{"compound": "Sn₂Ag₂Ba₃", "space_group": "C2/m", "system": "(010) slab, 4.9 Å thin film", "method": "AM05", "WF [eV]": 0.57}
{"compound": "BiSn₂Cu₃", "space_group": "P6₃/mmc", "method": "PBEsol", "DOS within ~0.4 eV of EF [states/eV per atom]": 0.394}
{"compound": "Ga₅PAs₃Sb", "space_group": "R3m", "system": "(112̄0) slab, 8.1 Å thin film", "method": "WC", "E_vac − E_CBM [eV]": 3.90}
{"compound": "CoNdSi₃", "space_group": "I4mm", "method": "GAM", "DOS within ~0.4 eV of EF [states/eV per atom]": 1.603, "spin polarisation in the vicinity of the Fermi level [%]": 80.29, "highest spin moment of any atom [Bohr magnetons]": 3.302}